First-principles data

Hf2GeSi in No. 115, no spin by DFT-r2SCAN → V/N 28 Å3/atom
K2TlSb in No. 225 by r2SCAN+rVV10 → V/N 34 Å3/atom